AlSiCN (Pca2<sub>1</sub>, orthorhombic); r2SCAN; cell volume per atom 10.4 Å3/atom
MnTi (Pm-3m, cubic), NSP calculation; r2SCAN; cell volume per atom 13.0 Å3/atom
ZnNiY<sub>2</sub>Si<sub>2</sub> (P-6m2, hexagonal), spin-orbit: if heavy; r2SCAN; r2SCAN electron-phonon resistivity at 300 K in the lowest-resistivity direction, including any SOC correction 38.75 μΩ-cm; resistivity anisotropy ρ<sub>max</sub>/ρ<sub>min</sub> (r2SCAN, with any spin-orbit correction) 2.17; ρ<sub>ph</sub>(77 K) from Ziman's formula (r2SCAN, with any SOC correction) 7.29 μΩ-cm; r2SCAN phonon-limited temperature coefficient of resistivity α at 300 K with any correction for spin-orbit coupling 0.367 % per K; electron Drude lifetime τ<sub>D</sub> at T = 300 K from r2SCAN, with spin–orbit correction if any 7.3 fs; bare plasma frequency from the r2SCAN functional, after any correction for spin-orbit effects 3.77 eV
Au<sub>2</sub>ZnO<sub>4</sub> (I4<sub>1</sub>/amd, tetragonal); r2SCAN+U; density 8.76 g/cm3; formation energy with respect to competing phases 91 meV atom⁻¹